{"formula": "Rb₂ZrO₃", "sg": "Cmcm", "xc": "DFT-r2SCAN", "cell volume per atom [A^3/atom]": 19.6}
{"formula": "KMg₂InCl₆", "sg": "P2₁/m", "xc": "HSE06+D3", "net spin moment [μB per atom]": 0.00}
{"formula": "Ca₃NiPd", "sg": "C2/m", "xc": "DFT-r2SCAN", "crystallographic density Dx [g cm⁻³]": 3.72, "energy relative to competing phases [meV per atom]": 42, "E_coh per atom [eV atom⁻¹]": 3.33, "density of states at the Fermi level [per eV per atom]": 0.45}
{"formula": "Na3Sc(BO3)2", "sg": "Pnnm", "xc": "r²SCAN, of the electrons alone, at long wavelengths", "index of refraction (n)": 1.668, "birefringence": 0.084}